Calculated properties

We ran r²SCAN on an O atom (bonded to 3 In; 3.23 Å from the defect) at an O vacancy holding one H (charge -1; as H on metal; the missing O was bonded to 2 In, 1 Ga and 1 Zn; nearest metals Zn at 2.1 Å, Ga at 2.2 Å, In at 2.6 Å, Ga at 3.2 Å and In at 3.2 Å) in low-density non-crystalline InGaZnO4 (mass density 4.75 g/cm³) (remark: such values missed their lab check; a learned potential made the glass; it may ionize in a larger cell; metals trap two of the electrons, and in HSE06 such forms are almost never as stable as charge +1; includes a lasting rearrangement of the glass) and found that its quadrupole coupling C_Q of ¹⁷O is 5.04 MHz and its field-gradient asymmetry η is 0.53.